Computed values

With rev-vdW-DF2, we obtain for the reaction Ta(N(CH3)2)5* + H* → Ta(N(CH3)2)4* + HN(CH3)2* on Si-terminated TaSi2(10-12) (remark: the saddle is only one stage's, and another may be higher; DFT didn't follow the whole path) a Ta-N distance in the transition state (breaking bond) of 2.17 Å, a N-H distance in the transition state (forming bond) of 1.62 Å, a magnitude of the transition state's imaginary frequency (rigid slab) of 477 cm-1, a net Bader charge on the adsorbate in the transition state of -0.07 e and a zero-point correction to the forward barrier of 0.00 eV.

Calculations on a free-standing 0.75 nm thick (100) film of RuAl (Pm-3m) (5 atomic layers, both faces Al-terminated, with 5.6 N atoms/nm² adsorbed in an ordered layer on the top face, 300 K, current along [010]) with RPBE on rescaled r2SCAN geometries (remark: not checked against measurements) yield a ballistic conductance per width of 6.56 G₀/nm, a ballistic conductance per cross-sectional area of 0.673 ×10¹⁵ S/m², a ratio to the bulk's ballistic conductance per area of 0.543, a ratio to the bulk's conductivity (at the same constant relaxation time) of 0.539 and a ratio to the clean film's ballistic conductance (along the same crystal direction) of 1.38.

Calculations on an isolated neutral Co–Sr atom pair (most stable electronic state found within the spin-unrestricted approach) with scalar-relativistic r2SCAN yield an expectation value of S² (1.2 Å apart) of 0.75, an expectation value of S² (1.3 Å apart) of 0.75, an expectation value of S² (1.4 Å apart) of 0.75, an expectation value of S² (1.5 Å apart) of 0.75, an expectation value of S² (1.6 Å apart) of 0.76 and an expectation value of S² (1.8 Å apart) of 0.95.

With PBEsol, we obtain for RuLu₃ (Pnma) (r2SCAN-optimized geometry with lattice parameters c < a < b) a mean Fermi velocity of 2.65 ×10⁵ m/s.

Calculations on interstitial Fe in 4H-SiC (P63mc) (4H polytype, charge -2, no free-carrier scattering, 1e20 defects/cm³, averaged over directions) with PBEsol (partly with r2SCAN force constants) + T-matrix and Boltzmann transport (remark: the same calculation in r2SCAN missed its lab check on dopants that give free carriers; the defect's scattering is probably a little low; from a small supercell, whose images affect the defect strongly) yield a lattice thermal conductivity at 300 K (with only the defect's force-constant change, as if it had no mass) of 295 W/(m K).

Calculations on the reactant complex of the gas-phase oxidative addition Pt(acac)2 + HCl → PtH(acac)2Cl (singlet; acac: acetylacetonate) with PBE0-D3(BJ)//ωB97X-D3(BJ) (remark: not checked against measurements) yield an enthalpy at 298 K relative to the separated reactants of -31.1 kJ/mol.

With ωB97M-V//ωB97X-D3(BJ), we obtain for the gas-phase dissociative electron attachment e⁻ + Co(acac)3 → Co(acac)2 + acac⁻ (acac: acetylacetonato) (remark: not checked against measurements) a thermochemical threshold energy at 0 K of -0.90 eV.

With HSE06, we obtain for W on C's site in C (Fd-3m) (charge +1, 1 unpaired electron) (remark: rough, as its electronic state depends on the k-points) a distance from W to C (the 4 nearest C) of 1.85 Å.

Calculations on an In atom (bonded to 6 O; 3.08 Å from the defect) at interstitial H (charge -1; as H on metal; nearest metals In at 1.8 Å, Ga at 2.2 Å, Zn at 2.3 Å, In at 3.1 Å and In at 3.3 Å) in amorphous In-Ga-Zn-O (In:Ga:Zn = 3:1:2) with LAK on r2SCAN geometries (remark: such values missed their lab check, which had only other elements; a learned potential made the glass; usually not the lowest form at this charge; the sign means little, as η is near 1) yield a quadrupole coupling C_Q of ¹¹⁵In of 298 MHz.

With r2SCAN, we obtain for a silicon vacancy in zircon (ZrSiO₄) (energetically preferred configuration in each charge state) (remark: a doubtful state; the supercell may bias an open shell's anisotropy; not checked against measurements) a lowest principal value of the elastic dipole (positive if it expands the crystal) (charge -1, Fermi level at the valence band top) of -3.5 eV, a middle principal value of the elastic dipole (positive if it expands the crystal) (charge -1, Fermi level at the valence band top) of 6.7 eV and a highest principal value of the elastic dipole (positive if it expands the crystal) (charge -1, Fermi level at the valence band top) of 12.1 eV.

Calculations on Sr-doped antipolar orthorhombic Pbca HfO₂ with 3.12% Sr on the cation sites and 1.56% charge-compensating O vacancies on the O sites (lattice-matched to the polar phase's (001) plane under 0% biaxial strain, own minimum-energy orientation, cation disorder from a single Hf₃₁SrO₆₃ SQS) with r2SCAN+rVV10 (remark: not checked against measurements) yield a shortest edge of the pseudocubic cell of 5.022 Å, a middle edge of the pseudocubic cell of 5.065 Å and a longest edge of the pseudocubic cell of 5.243 Å.

Calculations on gaseous BHI2⁻ (doublet, anion of: diiodoborane) with ωB97X-D3(BJ) yield a zero-point energy of 0.320 eV.